When Y2TaNbO8 (C2) (-1.5% uniaxial strain along [010]) is calculated with DFT (PBE), the strain-induced change in total energy is 1.865 meV/atom and the uniaxial tensile stress (negative in compression) is -2.953 GPa.
We ran PET-MAD-S 1.6 (machine-learned potential) on ordered Al0.25Ga0.75P (P-43m) ((001) biaxial strain, ε_∥ = +2.4%, ε_⊥ = 0) and found that its strain-induced change in total energy is 12.32 meV/atom and its mean in-plane stress σ_∥ (positive = tensile) is 3.878 GPa.
We ran DFT (PBE) on ordered AlP0.5As0.5 (R3m) (-0.75% uniaxial strain parallel to [11-20]) and found that its strain-induced change in total energy is 0.464 meV/atom and its uniaxial tensile stress (negative in compression) is -0.870 GPa.
When Al4Te2SeS (P3m1) ((0001)-plane biaxial strain: -1.5%) is calculated with PBE+D3(BJ), the strain-induced change in total energy is 3.945 meV/atom and the mean in-plane stress σ_∥ (positive = tensile) is -1.587 GPa.
We ran DFT (PBE) on SnSi7Ge8 (Cm) (+1.2% biaxial strain in the (100) plane) and found that its strain-induced change in total energy is 3.328 meV/atom and its mean in-plane stress σ_∥ (positive = tensile) is 1.922 GPa.
We ran DFT (PBEsol) on the gallium vanadium nitride Ga3V3N8 (P-6) (+3% uniaxial strain parallel to [0001]) and found that its strain-induced change in total energy is 7.773 meV/atom and its uniaxial tensile stress (negative in compression) is 6.599 GPa.
We ran MACE-MPA-0 (machine-learned potential) on the lead mercury zinc selenide Pb6HgZnSe8 (P2/m) ((001)-plane biaxial strain: -2.4%) and found that its strain-induced change in total energy is 4.226 meV/atom and its mean in-plane stress σ_∥ (positive = tensile) is -0.936 GPa.
We ran DFT (PBE) on ordered Sc0.25Al0.75N (Pm-3m) (+3% [110] uniaxial strain, lateral dimensions fixed) and found that its strain-induced change in total energy is 12.56 meV/atom and its uniaxial tensile stress (negative in compression) is 13.85 GPa.
When zinc blende Si0.5Ge0.5 (F-43m) ((110)-plane biaxial strain: +2.4%) is calculated with DFT (PBEsol), the strain-induced change in total energy is 13.62 meV/atom and the mean in-plane stress σ_∥ (positive = tensile) is 4.233 GPa.
We ran DFT (PBEsol) on ordered Cd0.5Hg0.5Se (R3m) ((0001) biaxial strain, ε_∥ = -3%, ε_⊥ = 0) and found that its strain-induced change in total energy is 21.03 meV/atom and its mean in-plane stress σ_∥ (positive = tensile) is -4.048 GPa.
When Ta2Nb2AsBi3 (C2) ((001)-plane biaxial strain: +1%) is calculated with DFT-LDA (remark: doubtful), the strain-induced change in total energy is 3.822 meV/atom.
When 4H-Ge ((10-10)-plane biaxial strain: +0.75%) is calculated with Tersoff (force field), the strain-induced change in total energy is 1.364 meV/atom and the mean in-plane stress σ_∥ (positive = tensile) is 1.278 GPa.
When ordered Zr0.5Ti0.5O2 (Pc) ((010)-plane biaxial strain: -1.2%) is calculated with CHGNet 0.3.0 (machine-learned potential), the strain-induced change in total energy is 2.260 meV/atom and the mean in-plane stress σ_∥ (positive = tensile) is -2.667 GPa.
When Si2GeO6 (C2) ((001)-plane biaxial strain: +2.25%) is calculated with DFT (PBEsol), the strain-induced change in total energy is 2.629 meV/atom and the mean in-plane stress σ_∥ (positive = tensile) is 1.606 GPa.
We ran DFT (PBEsol) on the magnesium bismuth titanium oxide MgBi2TiO6 (R-3) ((0001)-plane biaxial strain: +1%) and found that its strain-induced change in total energy is 1.846 meV/atom and its mean in-plane stress σ_∥ (positive = tensile) is 2.623 GPa.
When HfW2MoN4 (P-6m2) (+1% uniaxial strain along [0001]) is calculated with SevenNet-l3i5 (machine-learned potential), the strain-induced change in total energy is 1.816 meV/atom and the uniaxial tensile stress (negative in compression) is 5.479 GPa.
When Ca3GeS (Imma) (-3% uniaxial strain parallel to [010]) is calculated with PET-OMat-S+D3(BJ) (machine-learned potential), the strain-induced change in total energy is 3.843 meV/atom and the uniaxial tensile stress (negative in compression) is -1.339 GPa.
We ran MACE-MPA-0 (machine-learned potential) on Nb2Mo3 (C2/m) (+2% uniaxial strain along [100], other dimensions held) and found that its strain-induced change in total energy is 6.678 meV/atom and its uniaxial tensile stress (negative in compression) is 6.200 GPa.
We ran rigid-ion Morse (force field) on SnGeSi2O8 (Pmmm) (+1.6% uniaxial strain along [010]) and found that its strain-induced change in total energy is 3.332 meV/atom and its uniaxial tensile stress (negative in compression) is 6.857 GPa.
When the magnesium cadmium gallium oxide MgCdGa4O8 (F-43m) (-2% uniaxial strain parallel to [110]) is calculated with MACE-MPA-0 (machine-learned potential), the strain-induced change in total energy is 2.506 meV/atom and the uniaxial tensile stress (negative in compression) is -3.545 GPa.
When the cobalt platinum nickel silicide CoPtNi2Si4 (Pm) (-1% uniaxial strain parallel to [001]) is calculated with GFN1-xTB (tight binding) (remark: doubtful: it relaxed to a cell whose proportions differ from the given one's by over 8%), the strain-induced change in total energy is 0.416 meV/atom and the uniaxial tensile stress (negative in compression) is -1.021 GPa.
We ran SevenNet-l3i5 (machine-learned potential) on ordered Ta0.5Nb0.5P (Imm2) ((001) biaxial strain, ε_∥ = +1.6%, ε_⊥ = 0) and found that its strain-induced change in total energy is 12.98 meV/atom and its mean in-plane stress σ_∥ (positive = tensile) is 7.861 GPa.
When the vanadium selenide VSe (Cmcm) (+0.75% shear, axes [010] and [001]) is calculated with SevenNet-l3i5 (machine-learned potential) (remark: doubtful: it relaxed to a cell whose proportions differ from the given one's by over 8%), the strain-induced change in total energy is 0.197 meV/atom and the shear component of the stress tensor is 0.474 GPa.
When the lanthanum lutetium oxide LaLuO3 (P3m1) ((0001)-plane biaxial strain: +1.5%) is calculated with MACE-MPA-0 (machine-learned potential), the strain-induced change in total energy is 4.241 meV/atom and the mean in-plane stress σ_∥ (positive = tensile) is 3.038 GPa.
We ran r2SCAN meta-GGA on a 2D sheet of tin magnesium oxide SnMgO2 (uniaxially strained by -1.5% along a shortest lattice vector) and found that its strain-induced change in total energy is 1.142 meV/atom and its uniaxial stress as force per unit width (positive for tension) is -0.532 N/m.
When Ti3SiO8 (C2/m) ((001)-plane biaxial strain: +2%) is calculated with GFN1-xTB (tight binding), the strain-induced change in total energy is 7.477 meV/atom and the mean in-plane stress σ_∥ (positive = tensile) is 6.650 GPa.
When the scandium gallium aluminum oxide Sc2GaAlO6 (P-6m2) ((11-20) biaxial strain, ε_∥ = -3.6%, ε_⊥ = 0) is calculated with SevenNet-0 (machine-learned potential), the strain-induced change in total energy is 39.31 meV/atom and the mean in-plane stress σ_∥ (positive = tensile) is -17.24 GPa.
We ran DFT (PBEsol) on Mg3SeTe2 (P3m1) ((0001)-plane biaxial strain: -0.5%) and found that its strain-induced change in total energy is 0.340 meV/atom and its mean in-plane stress σ_∥ (positive = tensile) is -0.340 GPa.
When trigonal Te (P3_121) (-2% uniaxial strain parallel to [1-100]) is calculated with MACE-MPA-0+D3(BJ) (machine-learned potential) (remark: doubtful: it relaxed to a cell whose proportions differ from the given one's by over 8%), the strain-induced change in total energy is 0.703 meV/atom and the uniaxial tensile stress (negative in compression) is -0.342 GPa.
We ran PET-OMat-S (machine-learned potential) on wurtzite ZnS ((0001)-plane biaxial strain: +2%) and found that its strain-induced change in total energy is 7.253 meV/atom and its mean in-plane stress σ_∥ (positive = tensile) is 2.706 GPa.
We ran r2SCAN+rVV10 on CdHgSeTe (Pmm2) (-1% biaxial strain in the (001) plane) and found that its strain-induced change in total energy is 0.795 meV/atom and its mean in-plane stress σ_∥ (positive = tensile) is -0.389 GPa.
When TiHf2CN2 (P3m1) ((11-20)-plane biaxial strain: +0.5%) is calculated with SevenNet-l3i5 (machine-learned potential), the strain-induced change in total energy is 0.729 meV/atom and the mean in-plane stress σ_∥ (positive = tensile) is 2.042 GPa.